triclinic CdMgSSe$_{2}$Zn (space group P1, no. 1) by r²SCAN+D3(BJ) (remark: doubtful: it includes the strain energy of another functional's geometry) -> ΔH$_{mix}$ relative to MgCdZnSe$_{3}$ (Cm) and MgCdZnS$_{3}$ (Cm) 0.038 meV/atom